DFT results

[PET-OMat-S (machine-learned potential)] Ca4As2HBr (R3m, No. 160), R3m order with 30% unlike pairs (remark: doubtful: the cell's symmetry or starting geometry may have kept it from a lower structure): total energy with respect to the R-3m configuration with 40% unlike-atom pairs = 100.6 meV per atom
[PET-OMat-S (machine-learned potential)] SrBi2S4 (R3m, No. 160), R3m order with 20% unlike pairs (remark: doubtful: it includes the strain energy of another functional's geometry): total energy with respect to the R-3m configuration with 40% unlike-atom pairs = 183.7 meV per atom